Compound  Space group  Method  E_f [eV/atom]
MgZr7O15  P-1  r2SCAN  -3.61